We ran r²SCAN+rVV10 on a supported Al_3 cluster on NH<sub>2</sub>- and NH-covered β-Si<sub>3</sub>N<sub>4</sub>(10-10) (4.5 and 4.5 per nm², respectively) (lowest-energy structure lying parallel to the surface) (remark: the flat form isn't level) and found that its smallest Al-Al separation within the cluster is 2.47 Å, its shortest adsorbate–N(surface) distance is 2.03 Å, its Hirshfeld net spin population N↑ − N↓ of the cluster is 0.8 μ_B and its adhesion energy relative to the free cluster frozen in its supported geometry (positive = bound) is 2.59 eV.